Task: estimate the r2SCAN result for a substitutional Sn impurity at the As site in La6As2P3Se [P-1] (1 in 6).
Answer: substitution energy 2.48 eV

Q: What does WC give for a substitutional Pt impurity at the Li site (site 1 of 2) in MnMgLi2F6 [R3] (1 in 8) (remark: doubtful: it includes the strain energy of another functional's geometry)?
A: The substitution energy is 8.49 eV.